Bi2SrBaNa2 (space group P-4m2) by N12 => min. optical phonon freq. at Γ (imag. as negative) 41.91 cm-1